Li60AgNb11O60 [P2/m, no. 10] | HSE06 | theoretical electronic band gap: 2.05 eV
Nb7VO20 [Immm, no. 71] | r2SCAN | heat of formation: -2.83 eV per atom